Calculations on BeSnPAs [I2₁2₁2₁, No. 24] with DD-PBE0 yield a calculated widest gap near the Fermi level of 1.244 eV and a calculated gap between filled and empty levels of 1.244 eV.

With r2SCAN meta-GGA, we obtain for a (101̄0)-oriented Hf₂Mn₃Ge surface [P6₃/mmc, No. 194] (4.3 Å film) (remark: doubtful: the cell isn't fully relaxed) a net magnetic moment of 1.52 μB/atom.

With WC, we obtain for Ag incorporated on the Zn sublattice (AgZn) in Pt₂ZnGa₂ [P3̄m1, No. 164] (1 in 6) a density of states within about 0.4 eV of the Fermi level of 0.321 states/eV per atom.

With r2SCAN meta-GGA, we obtain for In incorporated on the Mg sublattice (InMg) in MgLaY [I4mm, No. 107] (1 in 9) a density of states within about 0.4 eV of the Fermi level of 1.176 states/eV per atom.